DFT results

r2SCAN+SOC run on tetragonal KAg2SbSe4 [I-42m], neutral vacant silver site, 32-atom cell, from the pure elements (remark: doubtful: it includes the strain energy of another functional's geometry) finished: formation energy = 0.43 eV
DFT-PBEsol run on ThFe2Ge2 [I4/mmm], neutral Th vacancy, 25-atom cell, from the pure elements finished: formation energy = 5.04 eV
DFT-r2SCAN run on tetragonal La2ScPt4Ga3 [P-4m2], neutral antisite gallium on the platinum sublattice (site 2 of 3), 30-atom cell, from the pure elements finished: formation energy = 0.95 eV
DFT-r2SCAN run on rhombohedral Sc6ReO12 [R-3], neutral interstitial helium, 38-atom cell, from the pure elements finished: formation energy = 1.26 eV
DFT-r2SCAN run on cubic La4Rh3 [I-43d], neutral vacant rhodium site, 28-atom cell, Rh-rich finished: formation energy = 1.23 eV
vdW-DF-cx run on HfZr2Pd [P4/mmm], neutral Hf interstitial, 32-atom cell, from the pure elements (remark: doubtful: it includes the strain energy of another functional's geometry) finished: formation energy = 3.71 eV
MACE-MPA-0 (machine-learned potential) run on BaPdP [P213], neutral C interstitial, 24-atom cell, from the pure elements finished: formation energy = 2.10 eV
PET-OMat-S (machine-learned potential) run on orthorhombic MnAlSi [Pnma], neutral antisite silicon on the manganese sublattice, 24-atom cell, from the pure elements finished: formation energy = 3.81 eV
PET-OMat-S (machine-learned potential) run on rhombohedral Zr4C3P [R-3m], neutral interstitial nitrogen, 32-atom cell, from the pure elements finished: formation energy = 1.66 eV
PET-OMat-S (machine-learned potential) run on Hf5S8Se2, neutral Hf vacancy (next to 4 S and 2 Se) in a sheet, 30-atom cell, from the pure elements (remark: doubtful: the cell, or its vacuum, may be too small for this result) finished: formation energy = 6.77 eV
r2SCAN+rVV10 run on tetragonal Fe2ZnAl [P4/mmm], neutral antisite zinc on the aluminum sublattice, 32-atom cell, from the pure elements (remark: doubtful: it includes the strain energy of another functional's geometry) finished: formation energy = 0.36 eV
DFT-HSE06 run on hexagonal WB4 [P6_3/mmc], neutral interstitial hydrogen, 40-atom cell, W-rich (remark: doubtful: it includes the strain energy of another functional's geometry) finished: formation energy = 0.71 eV